Formula & Functional & Remark & Formation energy relative to W(s), CH4(g), NH3(g) and H2(g) [eV] \\
\hline
W(N(CH3)2) adsorbed on Si-terminated tetragonal WSi2(112) & RPBE//rev-vdW-DF2 & the same calculation in rev-vdW-DF2 missed its lab check & 2.02 \\